Simulation summary

monoclinic HfO2 (P21/c), La on Hf's site next to Nb on Hf's site, charge +2, spin 1, about C1 symmetry, nucleus: Nb with 7 O at 1.87 to 2.27 Å, part of the defect, 7.77 Å from the atom with the most spin by PBEsol on HSE06 geometries (remark: not checked against measurements; the sign means little, as η is near 1) -> nuclear quadrupole coupling constant for niobium-93 73.6 MHz
wurtzite GaN (P63mc), Nb on Ga's site, charge 0, spin 1, about C3v symmetry, nucleus: Nb with 4 N at 2.06 to 2.16 Å, part of the defect and with the most spin by PBEsol on HSE06 geometries (remark: not checked against measurements) -> nuclear quadrupole coupling constant for niobium-93 -12.7 MHz